{"compound": "monoclinic cobalt monogermanide", "method": "PBEsol + Boltzmann transport", "remark": "the same calculation in r2SCAN missed its lab check", "electron–phonon-limited resistivity ρ_xx(373 K) along a [μΩ·cm]": 63.4, "intrinsic (phonon) resistivity ρ_yy along b at 373 K [μΩ·cm]": 8.51, "electron–phonon-limited resistivity ρ_zz(373 K) [μΩ·cm]": 52.8, "phonon-limited resistivity at 373 K, xz component [μΩ·cm]": 0.967, "phonon-limited electrical resistivity at 373 K, averaged over directions [μΩ·cm]": 19.7}
{"compound": "niobium boride (Nb3B4)", "space_group": "#71", "method": "r2SCAN + Boltzmann transport", "remark": "this method missed its lab check", "electron-phonon resistivity at 373 K along [100] [μΩ·cm]": 10.9, "ρ_b(373 K), phonon-limited [μΩ·cm]": 14.3, "electron-phonon resistivity at 373 K along [001] [μΩ·cm]": 15.6, "phonon-limited electrical resistivity at 373 K, averaged over directions [μΩ·cm]": 13.3}